DFT results

Q: What does PET-OMat-S (machine-learned potential) give for Cl2 F12 K1 Rb1 (space group R-3) (-2% (11-20) biaxial strain)?
A: The energy relative to the unstrained cell is 1.382 meV/atom and the mean in-plane stress, positive in tension is -0.718 GPa.

Task: estimate the MS-B86bl result for Al1 Co2 Ta2 (space group P4/mbm) (+3% (001) biaxial strain) (remark: doubtful).
Answer: energy relative to the unstrained cell 19.02 meV/atom

Q: What does PBEsol give for Bi2 Cs1 Na1 O12 Ti4 (space group Amm2) (-1.5% (001) biaxial strain, out-of-plane dimension fixed)?
A: The energy relative to the unstrained cell is 5.082 meV/atom and the mean in-plane stress, positive in tension is -3.675 GPa.

Q: What does rigid-ion Morse (force field) give for Cr1 Fe3 Li4 O8 (space group P2/m) (-0.8% (001) biaxial strain)?
A: The energy relative to the unstrained cell is 1.411 meV/atom and the mean in-plane stress, positive in tension is -3.320 GPa.

Q: What does AM05 give for LaAlF6 (space group Fm-3m) (-1% uniaxial strain along [110])?
A: The energy relative to the unstrained cell is 0.245 meV/atom and the uniaxial stress, positive in tension is -0.447 GPa.

Task: estimate the SevenNet-0 (machine-learned potential) result for tetragonal BaTiO3 (space group P4mm) (+3.6% shear strain between [100] and [001]).
Answer: energy relative to the unstrained cell 3.160 meV/atom and shear stress 2.592 GPa

Q: What does PBEsol give for Cd1 Hg1 S1 Te1 (space group P3m1) (+1.5% (11-20) biaxial strain)?
A: The energy relative to the unstrained cell is 2.587 meV/atom and the mean in-plane stress, positive in tension is 1.029 GPa.

Q: What does PET-OMAD-S+D3(BJ) (machine-learned potential) give for F14 N2 Pd1 (space group I4/m) (+4.5% (001) biaxial strain)?
A: The energy relative to the unstrained cell is 2.720 meV/atom and the mean in-plane stress, positive in tension is 0.656 GPa.

Task: estimate the TM result for SrMg6Al2 (space group P4/mmm) (+1.5% biaxial strain in the (001) plane, other dimensions held).
Answer: energy relative to the unstrained cell 3.026 meV/atom and mean in-plane stress, positive in tension 1.335 GPa

Task: estimate the CHGNet 0.3.0 (machine-learned potential) result for anosovite-type tantalum(V) nitride (-0.5% (100) biaxial strain).
Answer: energy relative to the unstrained cell 0.600 meV/atom and mean in-plane stress, positive in tension -1.502 GPa

Q: What does PBEsol give for NaLa2TaO6 (space group P21/c) (+1.5% shear strain between [010] and [001])?
A: The energy relative to the unstrained cell is 0.618 meV/atom and the shear stress is 0.972 GPa.

Task: estimate the MEAM (force field) result for Co3 Pt1 (space group I4/mmm) (-1.5% [001] uniaxial strain).
Answer: energy relative to the unstrained cell 1.353 meV/atom and uniaxial stress, positive in tension -2.282 GPa